Calculated properties

Crystal	Space group	Functional	Shortest Pt–neighbor distance in the first coordination shell [angstrom]	Longest center-to-vertex distance in the Pt coordination polyhedron [angstrom]
Pt2PdNiSi4	Pm, No. 6	GGA-PBEsol	2.348	2.862
PtPdSi2	P21/m	GGA-PBEsol	2.429	2.913
PtPdNi2Ge4	Pm	GGA-PBEsol	2.409	2.890
PtNi3GeSi3	Pm, No. 6	LDA	2.352	2.785
Pt2Ni2GeSi3	Pm, No. 6	GGA-PBE	2.377	2.919
IrPt4Al7	P2/m, No. 10	GGA-PBE	2.462	3.021
WMo2Pt6	C2/m, No. 12	GGA-PBEsol	2.699	2.796